| Compound | Space group | Theory | Surface energy γ [J m-2] |
|---|---|---|---|
| orthorhombic YCuGaSi (170) | Cmcm, no. 63 | r2SCAN meta-GGA | 1.36 |
| orthorhombic CsXeF$_5$ (210) | Pnma, no. 62 | r2SCAN+rVV10 | 0.23 |